Calculated properties

Formula	Symmetry	Theory	Calculated band gap [eV]
monoclinic S$_{4}$SiTh	P2$_{1}$/c	GGA-PBEsol	2.09